Computed values

| crystal | symmetry | system | method | D(E) averaged from about 0.2 eV below to about 0.2 eV above E_F [states/eV per atom] |
|---|---|---|---|---|
| Ni6BBi2 | Fm-3m | +1% uniaxial strain along [110] | vdW-DF3-opt1 | 0.905 |